DFT results

## the gas-phase dissociation Te(SiMe3)F → TeF + SiMe3
r2SCAN-D4//ωB97X-D3(BJ) results
remark: not checked against measurements
bond dissociation energy at 0 K: 2.72 eV

## Br atom loss from gaseous GeFBr3 to form GeFBr2
CCSD(T)//ωB97X-D3(BJ) results
remark: not checked against measurements
bond dissociation energy at 0 K: 3.20 eV

## gas-phase dissociation RuCp(allyl)(CO) → RuCp(allyl) + CO
PBE0-D3(BJ)//ωB97X-D3(BJ) results
remark: not checked against measurements
bond dissociation energy at 0 K: 2.24 eV

## the gas-phase dissociation i-C4H10 → iBu + H, parent molecule: isobutane
CCSD(T)//ωB97X-D3(BJ) results
remark: not checked against measurements
bond dissociation energy at 0 K: 4.32 eV